DFT results

| Formula | Space group | Theory | Calculated energy gap [eV] |
|---|---|---|---|
| SrSnIr2O6 | C2/m | HSE06 | 3.08 |
| TlGa3Al4I16 | P1 | HSE06 | 4.02 |
| In7AlSb8 | F-43m | HSE06 | 0.59 |
| wurtzite magnesium sulphide | P63mc | DD-r²SCANH | 5.70 |
| ThOBr2 | R3m | HSE06 | 4.17 |
| ScWB4 | Pbam | HSE06 | 0.32 |
| AgGaGe2AsP3 | P1 | r²SCAN | 0.48 |
| TaC | P63/mmc | PBEsol | 0.00 |